Calculated properties

LiCo(PO4)(OH) in P-1, No. 2, (010) facet, non-spin-polarized
functional: r²SCAN+U
valence band maximum below the vacuum level: 6.90 eV